Calculated properties

compound & space group & system & functional & remark & result \\
\hline
CH$_{2}$CHCHCH$_{2}$ overlayer on Ru(10$\bar{1}$5) & - & A = 1.35 nm² & RPBE//rev-vdW-DF2 & at best metastable in rev-vdW-DF2; a forced packing, past saturation & mean adsorption energy per adsorbate (negative if bound) (5.2 per nm²) 0.26 eV \\
Ga-on-Hf substitutional defect near the amorphous HfO$_{2}$/amorphous InGaZn$_{4}$O$_{7}$ heterointerface & - & 6.1 Å into the amorphous HfO2 from interface 1, at a site bonded to 7 O, Fermi level at the VBM of amorphous InGaZn4O7, against α-Ga and hcp Hf & HSE06 & one site in one model; a hybrid's energy for a metal is a doubtful reference; not checked against measurements & formation energy (charge 0) 7.17 eV; formation energy (charge -1) 8.44 eV \\
A-type lanthanum(III) oxide & - & substitutional C on the O site (CO), charge -1, spin 1/2, on the O site with 6 La at a mean 2.73 Å, about D3d symmetry, nucleus: O with 4 La at 2.35 to 2.48 Å, 4.6 Å from the atom with the most spin, mean of 6 alike & HSE06 & - & isotropic ¹⁷O hyperfine coupling a 0.36 MHz; axial ¹⁷O hyperfine coupling b (A∥ = a + 2b) -0.15 MHz; quadrupole coupling eQVzz/h of ¹⁷O -0.56 MHz; field-gradient asymmetry η 0.00; net spin on the atom (in its Voronoi cell) 0.000 electrons \\
monoclinic ZrO2 & P21/c & Sn on Zr's site, in its lowest form at each charge & HSE06 & not checked against measurements & transition level above valence band (+1/0) 0.27 eV; pressure coefficient of the transition level's height above the valence band (+1/0) -8 meV/GPa; pressure coefficient of the transition level's depth below the conduction band (+1/0) 4 meV/GPa \\
non-crystalline In-Zn oxide of metal composition In:Zn = 5:1 & - & In atom (bonded to 5 O; 3.65 Å from the defect) at an O vacancy holding one H (charge +1; as H on metal; the missing O was bonded to 4 In; nearest metals In at 2.0 Å, In at 2.2 Å, In at 2.8 Å, In at 3.0 Å and In at 3.6 Å) & LAK on r2SCAN geometries & such values missed their lab check, which had only other elements; a learned potential made the glass & quadrupole coupling C_Q of ¹¹⁵In 198 MHz \\
intermediate species in Si–Ge bond rupture via HF attack on SiH$_{3}$-GeH$_{3}$ (a molecular model of SiGe) in aqueous medium & - & 3 further explicit waters, etchant at 1 mol/L, associative path; at this point: adduct & B3LYP-D4/C-PCM & - & Si-Ge distance (bond to the leaving group) 2.530 Å; Si-F distance (new bond) 1.856 Å; angle between the new bond and the bond to the leaving group 177 degrees \\
vacant O site near the boundary between non-crystalline SiO$_{2}$ and non-crystalline InGaZnO$_{4}$ & - & interface 2, depth 1.5 Å into a-SiO$_{2}$, first shell of 2 Si, Fermi energy at the a-InGaZnO$_{4}$ VBM, molecular O$_{2}$ as reference & HISS & one site in one model; not converged with the cell's size; not checked against measurements & formation energy (charge +1) 1.38 eV \\
Y–Sc co-doped polar o-phase ZrO$_{2}$ (Pca2_1) with Y on 3.12% and Sc on 3.12% of cation sites, compensated by vacancies on 1.56% of O sites & - & σ = 0, Zr$_{30}$YScO$_{63}$ SQS (one configuration), homogeneous P reversal through P4_2/nmc & r2SCAN & not checked against measurements & switching barrier 31.4 meV per formula unit; energy of the reversed state relative to the start, with the dopants left in place 8.1 meV per formula unit; spontaneous polarization (half the charge switched along c) 47.4 μC/cm² \\
reaction Pt(CH2CHCH2)2(g) + H2(g) → Pt(s) + 2 CH3CHCH2(g) & - & - & r2SCAN+rVV10//rev-vdW-DF2 & this method missed its lab check, putting depositions too far uphill & electronic reaction energy -2.04 eV; reaction free energy with each gas at 1 bar (200 °C) -2.17 eV; reaction free energy with each gas at 1 bar (300 °C) -2.23 eV; reaction free energy with each gas at 1 bar (400 °C) -2.29 eV \\
amorphous InGaZnO4 & - & O atom (bonded to 2 In and 2 Zn; 3.18 Å from the defect) at an O vacancy holding one H (charge +1; as H on metal; the missing O was bonded to 2 Ga and 1 Zn; nearest metals Ga at 1.9 Å, Zn at 2.4 Å, Ga at 2.9 Å, Ga at 3.0 Å and In at 3.5 Å) & LAK on r2SCAN geometries & such values missed their lab check; a learned potential made the glass & quadrupole coupling C_Q of ¹⁷O 1.85 MHz \\
bare CoSi2(111), ending in a Si-Co-Si trilayer & - & HfCl4 adsorbed, 1.10 nm² cell & transition-state theory on rev-vdW-DF2//r2SCAN+rVV10 & not checked against measurements & Arrhenius activation energy of molecular desorption (250 °C) 0.67 eV; log10 of the rate constant of molecular desorption in s⁻¹ (150 °C) 8.9; log10 of the rate constant of molecular desorption in s⁻¹ (250 °C) 10.5; log10 of the rate constant of molecular desorption in s⁻¹ (350 °C) 11.5; log10 of the rate constant of molecular desorption in s⁻¹ (450 °C) 12.2 \\
otherwise bare In$_{0.5}$Ga$_{0.5}$P(110) & - & reaction H* + H* → H2(g) (recombinative desorption) at two bonded surface atoms (Ga-H and P-H), surface supercell of 1.36 nm² & HSE06-D3(BJ)//r2SCAN+rVV10 & not checked against measurements; one random arrangement of the alloy & reaction energy (to the separated products) 0.44 eV; reaction energy (to the adsorbed products, before desorption) 0.33 eV; desorption energy of the gaseous product 0.11 eV \\
P21/c monoclinic phase of Hf$_{0.5}$Zr$_{0.5}$O$_{2}$ with Ti dopants occupying 6.25% of cation sites & - & -1% biaxial strain relative to the polar phase's (001) plane, lowest-energy orientation for this phase, one Hf$_{15}$Zr$_{15}$Ti$_{2}$O$_{64}$ SQS cell & PBEsol & not checked against measurements & energy relative to the polar Pca21 film -51.9 meV per formula unit \\
gaseous Ti(C11H21Si2)(C5H4SiMe3)Cl2 (C11H21Si2 has SMILES C[Si](C)(C)c1cc[c-]([Si](C)(C)C)c1, C5H4SiMe3 has SMILES C[Si](C)(C)c1cc[cH-]c1) & - & from the crystal with space group P21/c, 4 formula units per primitive cell & rev-vdW-DF2 & - & dipole moment 4.28 D; mean Ti-Cl bond length 2.340 Å; mean Ti-C bond length 2.409 Å \\
a free-standing (10-10) film of 6 cation layers cut from wurtzite (P63mc) ZnO & - & 2×1 cell, bare & r2SCAN+rVV10 & this method missed its lab check & change from the bulk in the spacing between cation layers 1 and 2 (counted from the surface, mean of both faces) -3.4 %; change from the bulk in the spacing between cation layers 2 and 3 (counted from the surface, mean of both faces) -0.5 %; change from the bulk in the spacing between cation layers 3 and 4 (counted from the surface, mean of both faces) -0.2 % \\
polar o-Hf$_{0.5}$Zr$_{0.5}$O$_{2}$ with 6.25% of the cations replaced by Ce & - & (001) film, equibiaxial strain +3%, one SQS realization, cell contents Hf$_{15}$Zr$_{15}$Ce$_{2}$O$_{64}$ & r2SCAN+rVV10 & not checked against measurements & calculated band gap (counting any defect levels) 2.2 eV \\
Pb–Cl bond cleavage on electron attachment to gas-phase PbCl giving Cl⁻ and neutral Pb & - & - & B2GP-PLYP-D3(BJ)//ωB97X-D3(BJ) & not checked against measurements; an atom's spin-orbit lowering may be too small & thermochemical threshold energy at 0 K -0.22 eV \\
elementary step SiH$_{3}$F* + * → SiH$_{3}$* + F* on TaSi$_{2}$(10$\bar{1}$2) with Si termination & - & - & RPBE//rev-vdW-DF2 & - & activation barrier from the adsorbed reactant 0.53 eV; energy of the transition state relative to the gas-phase reactant 0.20 eV \\
amorphous In-Ga-Zn oxide (In:Ga:Zn = 3:2:1) & - & In atom (with a share of the trapped electrons; neighbours O at 2.11, 2.12, 2.23 and 2.63 Å; nearest metal In at 2.86 Å; 2.5 Å from the defect) at an O vacancy holding one H (charge -1; as H on metal; the missing O was bonded to 2 In and 1 Zn; nearest metals In at 2.0 Å, Zn at 2.3 Å, In at 2.5 Å, Ga at 2.8 Å and Ga at 3.4 Å) & r2SCAN ΔSCF & not checked against measurements; a learned potential made the glass; it may ionize in a larger cell; metals trap two of the electrons, and in HSE06 such forms are almost never as stable as charge +1; without the cell's charged background, about 0.2 eV higher per unit of positive charge & core-level In 3d binding-energy shift (relative to its element's mean in the defect-free film) -0.63 eV \\
gas-phase dissociation Zn(vinyl)2 → Zn(vinyl) + C2H3 & - & - & r2SCAN-D4//ωB97X-D3(BJ) & not checked against measurements & bond dissociation energy at 0 K 3.27 eV \\
dehydrated a-SiO$_{2}$ (strained, exposed Si sites, 1.4 free OH nm⁻²) & - & Si atom (in H5Si2; bonded to 3 H and Si) of reacted Si2H6 (split into H5Si2 (on O) and H (on Si)), areal coverage of 0.69 per square nanometer & r2SCAN on r2SCAN+rVV10 geometries & one small patch, and a learned potential made the glass; the surface is metastable, as it has a lower form; other products may be lower & Bader charge of Si (ground state) 2.11 e; Bader charge of Si (with the core hole, counting its charge) 0.88 e; adsorbate's gain of Bader electrons with the core hole (which overstates the charge transfer) 0.11 \\
Al(N(CH3)2)(Me-amd) adsorbed on Al-terminated RuAl(100) & - & Me-amd: N,N'-dimethylacetamidinate & r2SCAN+rVV10//rev-vdW-DF2 & the same calculation in rev-vdW-DF2 missed its lab check & formation energy (against Al(s), CH4(g), NH3(g) and H2(g)) 4.26 eV \\
SiO2 on Si(110) & - & Si atom (bonded to 3 O at 1.60 to 1.64 Å and 1 Si at 2.42 Å; 1.2 Å from the defect's centre; 1.8 Å into the amorphous SiO2 from the interface) at an O vacancy (charge 0; 0.6 Å into the amorphous SiO2 from the interface) in a stack & PBEsol ΔSCF on HSE06 geometries & atoms' shifts narrowly missed their lab check; one small model of the interface; the frozen core made Si's shifts 12% too large in test molecules & core-level Si 2p binding-energy shift (relative to the same atom without the defect) -0.68 eV; initial-state part of the Si 2p shift (relative to the same atom without the defect) 0.09 eV; final-state (screening) part of the Si 2p shift (relative to the same atom without the defect) -0.77 eV \\
La–Al co-doped polar o-phase Hf$_{0.5}$Zr$_{0.5}$O$_{2}$ (Pca2_1) with La on 6.25% and Al on 6.25% of cation sites, compensated by vacancies on 3.12% of O sites & - & stress-free, one Hf$_{14}$Zr$_{14}$La$_{2}$Al$_{2}$O$_{62}$ SQS, monodomain, 1 = long axis, 3 = polarization direction with fluorite as the nonpolar reference & HSE06 & not checked against measurements; the polar phase is strongly distorted & elastic constant C11 265 GPa; elastic constant C22 364 GPa; elastic constant C33 363 GPa; elastic constant C23 122 GPa; elastic constant C13 82 GPa; elastic constant C12 104 GPa \\